Simulation summary

Crystal; Space group; Method; Result
Y3Ir2Ga9; No. 71; r²SCAN; "mean atoms-in-molecules (AIM) basin volume for Y 15.4 Å³; mean atoms-in-molecules (AIM) basin volume for Ir 22.5 Å³; mean atoms-in-molecules (AIM) basin volume for Ga 17.3 Å³"
NbI2Br2; No. 71; r2SCAN+rVV10; "mean atoms-in-molecules (AIM) basin volume for Nb 14.2 Å³; mean atoms-in-molecules (AIM) basin volume for I 39.9 Å³; mean atoms-in-molecules (AIM) basin volume for Br 34.4 Å³"
ordered YTe0.25Se0.25S0.5; No. 10; r²SCAN; "mean atoms-in-molecules (AIM) basin volume for Y 16.1 Å³; mean atoms-in-molecules (AIM) basin volume for Te 38.4 Å³; mean atoms-in-molecules (AIM) basin volume for Se 32.7 Å³; mean atoms-in-molecules (AIM) basin volume for S 27.6 Å³"
K2SrMgBr6; P21/c; r2SCAN+rVV10; "mean atoms-in-molecules (AIM) basin volume for K 21.9 Å³; mean atoms-in-molecules (AIM) basin volume for Sr 19.1 Å³; mean atoms-in-molecules (AIM) basin volume for Mg 6.0 Å³; mean atoms-in-molecules (AIM) basin volume for Br 41.5 Å³"
Ca2RuIrGe2; No. 72; r²SCAN; "mean atoms-in-molecules (AIM) basin volume for Ca 14.8 Å³; mean atoms-in-molecules (AIM) basin volume for Ru 19.3 Å³; mean atoms-in-molecules (AIM) basin volume for Ir 22.0 Å³; mean atoms-in-molecules (AIM) basin volume for Ge 25.8 Å³"
Li2P2S6; C2/m; r²SCAN; "mean atoms-in-molecules (AIM) basin volume for Li 4.1 Å³; mean atoms-in-molecules (AIM) basin volume for P 10.2 Å³; mean atoms-in-molecules (AIM) basin volume for S 30.6 Å³"
Mg5Zn2; No. 15; r²SCAN; "mean atoms-in-molecules (AIM) basin volume for Mg 9.5 Å³; mean atoms-in-molecules (AIM) basin volume for Zn 47.2 Å³"
K2TlAs; No. 57; r2SCAN+rVV10; "mean atoms-in-molecules (AIM) basin volume for K 23.1 Å³; mean atoms-in-molecules (AIM) basin volume for Tl 37.6 Å³; mean atoms-in-molecules (AIM) basin volume for As 44.8 Å³"
TlIn2NpI6; R3; r2SCAN+U; "mean atoms-in-molecules (AIM) basin volume for Tl 34.6 Å³; mean atoms-in-molecules (AIM) basin volume for In 34.2 Å³; mean atoms-in-molecules (AIM) basin volume for Np 24.0 Å³; mean atoms-in-molecules (AIM) basin volume for I 54.0 Å³"
C7H3ClN4; No. 14; r2SCAN+rVV10; "mean atoms-in-molecules (AIM) basin volume for C 9.1 Å³; mean atoms-in-molecules (AIM) basin volume for H 4.8 Å³; mean atoms-in-molecules (AIM) basin volume for N 18.4 Å³; mean atoms-in-molecules (AIM) basin volume for Cl 26.2 Å³"
Tl3TaSe4; I-43m; r2SCAN+rVV10; "mean atoms-in-molecules (AIM) basin volume for Tl 30.4 Å³; mean atoms-in-molecules (AIM) basin volume for Ta 15.9 Å³; mean atoms-in-molecules (AIM) basin volume for Se 34.2 Å³"
Ti4V3Cr5; No. 38; r²SCAN; "mean atoms-in-molecules (AIM) basin volume for Ti 11.0 Å³; mean atoms-in-molecules (AIM) basin volume for V 14.2 Å³; mean atoms-in-molecules (AIM) basin volume for Cr 15.9 Å³"
Na6ZnTe4; No. 186; r2SCAN+rVV10; "mean atoms-in-molecules (AIM) basin volume for Na 10.8 Å³; mean atoms-in-molecules (AIM) basin volume for Zn 16.2 Å³; mean atoms-in-molecules (AIM) basin volume for Te 59.0 Å³"
Ca3BiP; No. 221; r2SCAN+rVV10; "mean atoms-in-molecules (AIM) basin volume for Ca 16.3 Å³; mean atoms-in-molecules (AIM) basin volume for Bi 70.0 Å³; mean atoms-in-molecules (AIM) basin volume for P 37.3 Å³"
RbInSiO4; No. 159; r²SCAN; "mean atoms-in-molecules (AIM) basin volume for Rb 26.0 Å³; mean atoms-in-molecules (AIM) basin volume for In 15.0 Å³; mean atoms-in-molecules (AIM) basin volume for Si 2.8 Å³; mean atoms-in-molecules (AIM) basin volume for O 18.2 Å³"
Cs4ZnGe2O7; P-1; r²SCAN; "mean atoms-in-molecules (AIM) basin volume for Cs 36.1 Å³; mean atoms-in-molecules (AIM) basin volume for Zn 14.5 Å³; mean atoms-in-molecules (AIM) basin volume for Ge 8.3 Å³; mean atoms-in-molecules (AIM) basin volume for O 18.1 Å³"
LiRa4Bi3O12; Im-3m; r²SCAN; "mean atoms-in-molecules (AIM) basin volume for Li 3.7 Å³; mean atoms-in-molecules (AIM) basin volume for Ra 26.0 Å³; mean atoms-in-molecules (AIM) basin volume for Bi 12.2 Å³; mean atoms-in-molecules (AIM) basin volume for O 14.6 Å³"
BaAuSb; No. 109; r2SCAN+rVV10; "mean atoms-in-molecules (AIM) basin volume for Ba 27.8 Å³; mean atoms-in-molecules (AIM) basin volume for Au 30.7 Å³; mean atoms-in-molecules (AIM) basin volume for Sb 33.6 Å³"
C12H8ClN3OS; No. 2; r2SCAN+rVV10; "mean atoms-in-molecules (AIM) basin volume for C 10.2 Å³; mean atoms-in-molecules (AIM) basin volume for H 5.6 Å³; mean atoms-in-molecules (AIM) basin volume for O 14.6 Å³; mean atoms-in-molecules (AIM) basin volume for N 12.5 Å³; mean atoms-in-molecules (AIM) basin volume for S 33.9 Å³; mean atoms-in-molecules (AIM) basin volume for Cl 31.6 Å³"
Sr2Pd2Si; C2/c; r²SCAN; "mean atoms-in-molecules (AIM) basin volume for Sr 19.9 Å³; mean atoms-in-molecules (AIM) basin volume for Pd 26.7 Å³; mean atoms-in-molecules (AIM) basin volume for Si 24.4 Å³"
Ti2CuN; No. 63; r²SCAN; "mean atoms-in-molecules (AIM) basin volume for Ti 10.0 Å³; mean atoms-in-molecules (AIM) basin volume for Cu 17.0 Å³; mean atoms-in-molecules (AIM) basin volume for N 11.2 Å³"
Na4Y3ScTe8; No. 166; r2SCAN+rVV10; "mean atoms-in-molecules (AIM) basin volume for Na 10.0 Å³; mean atoms-in-molecules (AIM) basin volume for Y 16.3 Å³; mean atoms-in-molecules (AIM) basin volume for Sc 12.2 Å³; mean atoms-in-molecules (AIM) basin volume for Te 48.3 Å³"
Sc2HfCo2; No. 15; r²SCAN; "mean atoms-in-molecules (AIM) basin volume for Sc 11.9 Å³; mean atoms-in-molecules (AIM) basin volume for Hf 19.5 Å³; mean atoms-in-molecules (AIM) basin volume for Co 22.1 Å³"
Sr5Si2As6; No. 55; r2SCAN+rVV10; "mean atoms-in-molecules (AIM) basin volume for Sr 19.6 Å³; mean atoms-in-molecules (AIM) basin volume for Si 17.0 Å³; mean atoms-in-molecules (AIM) basin volume for As 36.0 Å³"